DFT results

Within PET-OMAD-S (machine-learned potential), hexagonal Zr-Ir-Rh-Zn compound Zr3IrRh2Zn3 (P-62m) is found to have a volume of 16 Å³/atom.
orthorhombic lithium beryllium silicide (Li2BeSi) (Imm2) was studied in HSE06, where its volume equals 12 Å³/atom.